Simulation summary

Task: estimate the r²SCAN-D4//ωB97X-D3(BJ) result for the gas-phase formation of RuBrF₄ and HF from RuF₅ and HBr by protonolysis (remark: the same calculation in ωB97M-V missed its lab check on transition metals' reaction enthalpies).
Answer: reaction enthalpy at 298 K -76.8 kJ/mol

Task: estimate the rev-vdW-DF2 result for the reaction chd* → cyclo[CH2CHCHCHCHCH]* + H* on Ru(0001) precovered with 1.9 chd per nm² (1.59 nm² cell, chd: 1,3-cyclohexadiene) (remark: this method missed its lab check on clean surfaces' barriers; the clean surface's cell may differ in width).
Answer: energy of the transition state less that on the clean surface, both relative to the gas 0.55 eV

Q: What does r2SCAN give for a Ga atom (neighbours O at 1.83, 1.87 and 1.89 Å; nearest metal Zn at 2.75 Å; 1.82 Å from the defect) with the most spin in its sphere at an O vacancy (charge +1; the missing O was bonded to 2 Ga and 1 Zn; nearest metals Ga at 1.8 Å, Zn at 1.9 Å, Ga at 2.2 Å, Ga at 2.7 Å and Zn at 3.3 Å) in amorphous oxide of Ga and Zn in the atomic ratio 2:1 (remark: not checked against measurements; a learned potential made the glass; this method's Ga and In couplings were 30 to 70% too small in two measured radicals; the isotropic part lacks core polarization; this form is never the stable one in HSE06)?
A: The isotropic ⁶⁹Ga hyperfine coupling is 2192 MHz, the principal ⁶⁹Ga hyperfine value (smallest in size) is 2114 MHz, the principal ⁶⁹Ga hyperfine value (middle in size) is 2118 MHz and the principal ⁶⁹Ga hyperfine value (largest in size) is 2344 MHz.

Task: estimate the r²SCAN + transition-state theory with a kT/h prefactor result for an O vacancy in the interfacial region of orthorhombic HfO₂(100) on amorphous SiO₂ (3.0 Å into the orthorhombic HfO2 from interface 1, total charge +1, reaction: H in the O vacancy → the vacancy + H on a nearby anion) (remark: one path at one site in one model; not checked against measurements).
Answer: log10 of the zero-point-corrected forward rate per second (at 125 °C) -26.6, log10 of the zero-point-corrected forward rate per second (at 400 °C) -10.2, log10 of the zero-point-corrected reverse rate per second (at 125 °C) -0.3 and log10 of the zero-point-corrected reverse rate per second (at 400 °C) 5.3

Task: estimate the HSE06 result for an In dangling bond (backed by two P and one O) with Si in place of the In near the interface of HfO2 on In-terminated InP(001) (1.0 Å into the InP from interface 2, the lower cation-terminated (001) face of InP against HfO2) (remark: one site in one model).
Answer: net spin moment (charge state +2) 0.00 μB, length of the Si atom's shortest bond, to O (charge state +2) 1.628 Å and intrinsic atomic orbital (IAO) charge of the Si atom (charge state +2) 1.17 e

Q: What does r2SCAN give for potassium interstitial in amorphous HfO₂ (charge +1, mean over cells' lowest sites) (remark: this method missed its lab check; a learned potential made the glass)?
A: The distance from K to its nearest atom is 2.47 Å.

Q: What does DD-RSH-CAM give for Pdᵢ in γ-InSe (remark: a lower state may be missing; this method missed its lab check on levels)?
A: The emission width at 300 K (electron capture at charge +1) is 0.21 eV.

Task: estimate the DD-PBE0 on HSE06 geometries result for Al on Ge's site next to Al on Ge's site in rutile GeO2 (P42/mnm) (charge -1, spin 1/2, about Cs symmetry, nucleus: Ge with 6 O at 1.84 to 1.97 Å, 1.97 Å from the atom with the most spin).
Answer: quadrupole coupling eQVzz/h of ⁷³Ge 22.6 MHz and net spin on the atom (in its Voronoi cell) -0.008 electrons

Task: estimate the HSE06 result for Hg_Ti in antiferrodistortive O₃SrTi (charge -1, spin 1/2, about C1 symmetry, nucleus: Hg with 6 O at 2.09 to 2.26 Å, part of the defect and with the most spin) (remark: this charge is never the stable one; some of the distortion may be the host's own).
Answer: net spin on the atom (in its Voronoi cell) 0.274 electrons, net s spin on the atom (in its PAW sphere) -0.025 electrons, net p spin on the atom (in its PAW sphere) -0.019 electrons and net d spin on the atom (in its PAW sphere) 0.299 electrons

Q: What does r²SCAN molecular dynamics give for the recoil ejection of Al from the surface of (111) surface of aluminum, initially bare, with 29.0 hydrogen atoms added per square nanometer (kick along the outward normal to the Al atom, which has 6 Al-H and 1 Al-Al bonds to the surface and lies 1.93 Å below the highest atom, 0.83 nm² cell at 0 K, one trajectory after a recoil of 6.317 eV, the departing fragment being the kicked atoms with any ligands that hung on them, less any that have broken away)?
A: The kinetic energy of the departing fragment along the normal (at 87.12 fs) is 0.49 eV, the kinetic energy of the departing fragment along the normal (at 118.08 fs) is 0.24 eV and the kinetic energy of the departing fragment along the normal (at 161.26 fs) is 0.12 eV.

Q: What does r²SCAN + Landauer transport give for the Σ7 (321)[-111] symmetric tilt grain boundary in rock-salt HfN (remark: this method missed its lab check on pure metals' clean boundaries; may not be converged)?
A: The specific resistance is 1.61 fΩ m², the mean electron reflection probability is 65.0 % and the Landauer conductance per area is 0.4035 ×10¹⁵ S/m².

Q: What does PBEsol give for anatase TiO₂:Y,V (1 Y and 1 V at Ti sites, 16-formula-unit cell) (lowest arrangement found, stress-free) (remark: the same calculation in r2SCAN+rVV10 missed its lab check; the rutile cell can't hold a distortion that may lower it; these methods wrongly put other TiO2 phases below rutile)?
A: The energy relative to the rutile phase is -50.2 meV per formula unit.

Q: What does ωB97X-D3(BJ) give for the pre-reactive complex of the abstraction In(CH₃)₃ + O → In(CH₂)(CH₃)₂ + OH in the gas phase (triplet)?
A: The entropy at 298 K and 1 bar relative to the separated reactants is -102.2 J/(mol K), the In-O distance (additional bond between the two reactants) is 2.04 Å, the In-O Mayer bond order (additional bond between the two reactants) is 0.88, the total Hirshfeld charge on the first reactant's atoms is 0.36 e and the net spin population on the first reactant's atoms is 1.01.

Task: estimate the rev-vdW-DF2//r²SCAN+rVV10 result for the removal of one surface atom as AlF3(g) on surface-fluorinated α-Al₂O₃(0001) having 15.3 bridge-bonded F/nm² and then taking up 5.8 HF/nm² (1.37 nm² cell) (remark: not checked against measurements; a rebuilt layer, which a real surface needn't reach; an upper bound).
Answer: removal energy (at the easiest site found, with any ligands taken from the surface) 3.68 eV

Task: estimate the RPBE result for cobalt at the Σ3 (111)[11̄0] symmetric tilt grain boundary in fcc iridium (one solute atom per 0.77 nm²) (remark: the same calculation in r2SCAN missed its lab check).
Answer: segregation energy from a substitutional site in bulk Ir (negative if bound) (most stable site) -0.13 eV

Task: estimate the r²SCAN+rVV10 result for H/Zn(0001) (single adatom) (remark: not checked against measurements).
Answer: adsorption energy from the free atom (negative if bound) -1.753 eV

Task: estimate the r²SCAN on r²SCAN+rVV10 geometries result for a Ga atom (in C4H10Ga; bonded to 2 C, and to N and Ti of the surface) of the adsorbed product of the step GaEt3 → GaEt2* + Et* on bare, unpassivated (100) TiN (coverage 0.86 per nm²) (remark: the product may have lower forms).
Answer: Bader charge of Ga (ground state) 0.75 e, Bader charge of Ga (with the core hole, counting its charge) 0.81 e and adsorbate's gain of Bader electrons with the core hole (which overstates the charge transfer) 0.84

Q: What does harmonic transition-state theory on r²SCAN+rVV10//rev-vdW-DF2 give for the surface reaction H₂O* + Br* → HBr* + OH* on the Si-terminated Mo₅Si₃(110) surface (remark: the same calculation in rev-vdW-DF2 missed its lab check on barriers; the path's real top is probably higher; only an estimate, as no saddle converged)?
A: The log10 of the forward rate constant in s⁻¹ (200 °C, per site at unit coverages) is 3.0, the log10 of the forward rate constant in s⁻¹ (300 °C, per site at unit coverages) is 4.8, the log10 of the forward rate constant in s⁻¹ (400 °C, per site at unit coverages) is 6.0 and the log10 of the backward rate constant in s⁻¹ (300 °C, per site at unit coverages) is 12.6.

Task: estimate the r2SCAN result for one added atom of ruthenium in Ru₂Si (Pnma, #62) (having taken the site of one Si, which it pushed off) (remark: may depend on the cell's size).
Answer: relaxation volume (192-site supercell) 20.9 Å³, distance from the defect atom to the nearest Si atom 2.44 Å and Bader charge of the Ru defect atom 0.01 e

Task: estimate the HSE06 result for an O vacancy with added H and OH near the interface of SiO2 on Si(001) (model 2) (0.8 Å into the Si from interface 1) (remark: one site in one model).
Answer: net spin moment (charge state 0) 0.00 μB

Q: What does r²SCAN+rVV10 give for the reaction Cr* + NbCl5(g) → [1 Nb in Cr's place, with 2 Cl adsorbed]* + CrCl3(g) at a top Cr atom (originally bonded to 5 O) on unpassivated Cr₂O₃(011̄2) surface (1.32 nm² cell) (remark: not checked against measurements)?
A: The reaction energy of the conversion is -1.19 eV.

Task: estimate the HSE06 result for N on O's site near the interface of SiO2 on the polar faces of GaN (2.6 Å into the amorphous SiO2 from interface 2, the N face, (000-1), of GaN against SiO2, at a site bonded to 2 Si) (remark: one site in one model; includes a wider rearrangement of the stack; not converged with the cell's size; this method missed its lab check; includes rebonding).
Answer: vertical level above valence band of GaN (charge +3 to +2) 2.44 eV, relaxation energy after the vertical transition (charge +3 to +2) 2.05 eV and mass-weighted displacement ΔQ between the charge states (+3/+2) 14.3 amu^½ Å

Task: estimate the TASK on r²SCAN geometries result for sulfur-doped InSb (F-43m) with a dopant concentration of 9.0×10²⁰ atoms/cm³ (6.25% of the antimony replaced) (periodic array of neutral dopants, at the undoped r2SCAN+rVV10 lattice, no spin-orbit coupling) (remark: the same calculation in HSE06 missed its lab check).
Answer: calculated change in the band gap (undoped host with as many electrons in jellium) -0.018 eV

Task: estimate the rev-vdW-DF2 result for a CdCl₂ bilayer with antiparallel layers shifting laterally from AbC AcB to AbC BaC stacking order (sites lettered from the bottom, anions in capitals) (remark: not checked against measurements).
Answer: lattice constant (fixed at the lone layer's) 3.832 Å, change in the electrostatic potential step (vacuum above minus below) 13.0 mV, switchable 2D polarization (half the magnitude of the change in the vertical dipole per area) 0.057 pC/m, peak interlayer shear stress 235 MPa, 2D elastic constant C11 of one layer 30.3 N/m and 2D elastic constant C12 of one layer 10.0 N/m